1. pristine (0001) facet of α-phase Al2O3, Al atom (bonded to 2 C and Cl, and to 3 O of the surface) of intact adsorbed AlMe2Cl, at a coverage of 0.73/nm²: r2SCAN ΔSCF on r2SCAN+rVV10 geometries (remark: not checked against measurements) ΔEB(Al 2p3/2) relative to gaseous Me2AlCl (reference Al bound to 2 C and Cl) -0.38 eV, initial-state part of the Al 2p3/2 shift (relative to Al bonded to 2 C and Cl in gaseous AlMe2Cl) 0.97 eV, final-state (screening) part of the Al 2p3/2 shift (relative to Al bonded to 2 C and Cl in gaseous AlMe2Cl) -1.35 eV